| Compound | System | Functional | Remark | Result |
|---|---|---|---|---|
| amorphous Ga-Zn-O with Ga:Zn = 2:1 | O atom (bonded to 2 Ga and 2 Zn; to 2 Ga and 1 Zn without the defect; 3.42 Å from the defect) at an O vacancy holding one H (charge +1; as H on metal; the missing O was bonded to 3 Ga; nearest metals Ga at 1.9 Å, Ga at 2.4 Å, Ga at 2.6 Å, Ga at 3.0 Å and Zn at 3.3 Å) | r2SCAN meta-GGA | such values missed their lab check; a learned potential made the glass; includes a lasting rearrangement of the glass | electric quadrupole coupling constant C_Q of the O-17 nucleus 4.30 MHz; EFG tensor asymmetry 0.49 |
| single F-for-Si substitution 1.9 Å under the mixed Co–Si termination of CoSi2(110) | - | RPBE on rescaled rev-vdW-DF2 geometries | the same calculation in rev-vdW-DF2 missed its lab check on pure metals; metastable, as the impurity lies over 1 eV lower away from the site | reaction energy for substituting F for Si, consuming HF(g) and yielding ½ H2(g) and Si(s) 3.54 eV; impurity segregation energy, E(this site) − E(same site type 3.8 Å deep) 0.44 eV |
| gas-phase reaction CH2CCHCCH → CHCCHCCH + H | - | a collision-limit estimate on PBE0-D3(BJ) with Lindemann falloff | not checked against measurements | log10 of an upper bound on the rate constant in s⁻¹ at 300 °C, in 100 Pa of N2 -14.9 |
| clean Rh(111) | C atom (bonded to 2 O and C) of intact adsorbed EtCOOH, coverage 1.01 per nm² | r²SCAN+rVV10 | - | minimum bond distance r_min(C–O) 1.23 Å; longest C–O bond length 1.31 Å; C–C bond length 1.50 Å; vertical distance above the highest heavy atom of the adsorbate-free surface 3.1 Å |